amorphous multicomponent oxide with In, Ga and Zn cations in a mole ratio of 2:1:3, O atom (bonded to 2 In, 1 Ga and 1 Zn at 1.85 to 2.35 Å), defect-free, melt-quenched sample 4; LAK on r2SCAN geometries (remark: such values missed their lab check; a learned potential made the glass); ¹⁷O quadrupolar coupling constant C_Q 2.85 MHz